Computed values

| Crystal | Space group | Case | Method | Result |
|---|---|---|---|---|
| half-Heusler LiMgSb | F-43m | (331) surface | r2SCAN+rVV10 | surface energy 0.65 J/m2 |
| Ir3Zn | P63/mmc | (21-30) surface | r2SCAN | work function 4.99 eV |
| VRh3 | Pm-3m | (111) surface | the study of adsorption in the RPA (on RPBE's orbitals and structures) | energy of CO on one atom less that at its best other site, in the RPA 0.07 eV |
| Li3BaMg | Cmcm, orthorhombic | - | r2SCAN+rVV10 | density 2.03 g/cm³; energy above competing phases 32 meV/atom; cohesive energy 1.78 eV/atom; states at Fermi level 0.68 per eV per atom |